Crystal	Case	Theory	Remark	min. E_seg, E(most stable segregation site) − E(most stable site in bulk Cu) [eV]
silicon at the Σ13 (320) symmetric tilt boundary about the [001] axis in fcc copper	areal solute density 1.45 atoms/nm²	r2SCAN meta-GGA	this method missed its lab check	-0.31